Calculated properties

Task: estimate the r2SCAN+rVV10 result for (cyclopentadienyl)tris(dimethylamido)hafnium adsorbed on a full inhibitor layer of trimethoxy(phenyl)silane (bound by SiPh(OMe)3 + H* → SiC8H11O2* + CH4O; 2.1 per nm²) on amorphous SiO2 surface bearing 4.1 OH groups per nm² (simulation cell cross-section 1.45 nm²) (remark: one patch of a glass that a learned potential made; the slab has a lower form).
Answer: shortest distance from the molecule's H to an inhibitor's O 2.41 Å, height of the precursor's Hf above the undisturbed layer's top heavy atom 1.6 Å and net Bader charge of the adsorbed molecule 0.01 e

Q: What does r2SCAN+rVV10 give for bis(cyclopentadienyl)ruthenium adsorbed on a full inhibitor layer of acetic acid (bound by AcOH + NH2* → C2H3O2* + NH3; 4.3 per nm²) on amorphous Si3N4 with 4.3 NH2 and 4.3 NH per nm² (1.16 nm² cell) (remark: one patch of a glass that a learned potential made; the slab has a lower form)?
A: The shortest distance from the molecule's H to an inhibitor's O is 2.40 Å, the height of the precursor's Ru above the undisturbed layer's top heavy atom is 1.4 Å and the net Bader charge of the adsorbed molecule is 0.01 e.